Simulation summary

crystal & system & functional & remark & result \\
\hline
cubic AlAs(100)/tetragonal ZnSnP$_2$(100), fit 2 & - & r2SCAN+rVV10 & not checked against measurements & VBM of AlAs relative to ZnSnP$_2$ -0.23 eV; CBM of AlAs relative to ZnSnP$_2$ 0.15 eV \\
cubic InSb(100)/rhombohedral CuAlO$_2$(01$\bar{1}$2) & - & r2SCAN+rVV10 with HSE06 band edges & - & VBM of InSb relative to CuAlO$_2$ 2.03 eV; CBM of InSb relative to CuAlO$_2$ -1.38 eV \\
AlAs$_{0.4375}$Sb$_{0.5625}$/AlAs$_{0.5625}$Sb$_{0.4375}$ heterojunction, (001) orientation, at the in-plane lattice constant of InAs$_{0.1875}$P$_{0.8125}$ & - & HSE06 + SOC & - & CBM of AlAs$_{0.5625}$Sb$_{0.4375}$ relative to AlAs$_{0.4375}$Sb$_{0.5625}$ -0.102 eV; VBM of AlAs$_{0.4375}$Sb$_{0.5625}$ relative to AlAs$_{0.5625}$Sb$_{0.4375}$ 0.092 eV; computed E$_g$(AlAs$_{0.4375}$Sb$_{0.5625}$) 1.516 eV; computed E$_g$(AlAs$_{0.5625}$Sb$_{0.4375}$) 1.506 eV \\
monoclinic TiO(20$\bar{1}$)/chalcopyrite CuAlTe$_2$(110) & - & r2SCAN+rVV10 & - & shortest film–substrate distance 2.59 Å; interface dipole -1.66 eV \\
2D heterostructure PtSSe/Mo$_{0.25}$W$_{0.75}$Te$_2$ & - & r2SCAN+rVV10 & - & interface binding energy 15.80 meV/Å^2; interlayer distance 3.684 Å; interface dipole 0.068 eV \\
α-Pa(110)/hexagonal LiO(0001) & - & r2SCAN+rVV10 & this method failed a lab check: work of separation & work of separation per unit area 13.61 J/m2 \\
lithium interstitial defect at the interface formed by Si$_{0.75}$Ge$_{0.25}$ on the (110) face of silicon & 1.19×10¹⁴ atoms/cm² & r²SCAN & the alloy is an ordered stand-in & relative energy of an interstitial in bulk silicon (main interface site as zero) 0.06 eV; relative energy of the interface interstitial (main interface site as zero) 0.00 eV; interstitial site energy in the bulk-like region of Si$_{0.75}$Ge$_{0.25}$, referenced to the main interfacial site -0.01 eV \\
rutile RuO$_2$(100)/cubic ZrO$_2$(111) & - & r2SCAN+rVV10 & this method failed a lab check: work of separation & work of separation per unit area 2.06 J/m2 \\